Calculated properties

Calculations on V2ZnO6 in C2, no. 5 (-1.5% biaxial strain in the (100) plane) with PBEsol+DMFT yield a highest long-lived on-site d-electron moment in the paramagnetic (PM) phase of 0.028 Bohr magnetons and a max. d-shell μ_inst of 1.466 Bohr magnetons. With r²SCAN, we obtain for SnSc2MgO6 in R3, no. 146 an average volume per atom of 11.5 Å3/atom. With PBEsol, we obtain for AlGaScN3 in I4mm, no. 107 (+3% biaxial strain in the (110) plane) an E(ε) − E(0) of 19.76 meV atom⁻¹ and a half-trace of the in-plane stress tensor (compression negative) of 10.12 GPa. Calculations on AgGaSeTe in I212121 with PBEsol yield a ΔE_f of -0.30 eV per atom. With PBEsol, we obtain for GaInP2 in P3m1, no. 156 (at 1.5 GPa) a min. optical phonon freq. at Γ (imag. as negative) of 58.36 cm-1, an orientation-averaged phonon thermal conductivity at 300 K of 40.08 W/(m·K), a κ_L perpendicular to c at 300 K of 42.33 W/(m·K), a κ_L,c(300 K) of 35.59 W/(m·K) and an average lattice thermal conductivity of the isotopically pure crystal at 300 K of 41.29 W/(m·K). Calculations on In3BP4 in P-4m2, no. 115 with HSE06 yield a calculated smallest valence-to-conduction band gap at the same k-point of 1.017 eV. With r²SCAN, we obtain for SnPb2MgS4 in P2/m, no. 10 (+1.2% uniaxial strain along [100]) an E(ε) − E(0) of 0.643 meV atom⁻¹ and a σ (uniaxial, tension positive) of 0.755 GPa. Calculations on Mo2P3 in P-6m2 (+1.5% biaxial strain in the (0001) plane) with HSE06 (remark: without LO-TO splitting) yield a top zone-centre optical mode of 585 cm-1. Calculations on GaAuS2 in R-3m, no. 166 with PBEsol yield a calculated bandgap of 0.53 eV. With LDA+U, we obtain for TiSiO4 in Cmmm, no. 65 (at 10 GPa) a calculated smallest valence-to-conduction band gap at the same k-point of 1.406 eV. With HSE06, we obtain for AlGaCdSSe3 in P1, no. 1 an average volume per atom of 25.5 Å3/atom. With HSE06, we obtain for ZnHgCd2Se3S in Pmm2, no. 25 (-1.2% biaxial strain in the (001) plane) an a-axis length of 4.143 angstrom, a b-axis length of 8.381 angstrom, a cell length c of 6.072 angstrom, a crystallographic density D_x of 5.984 g/cm3, a mean nearest-neighbor separation of 2.521 angstrom and a minimum first-shell coordination distance d_min of Hg of 2.645 angstrom.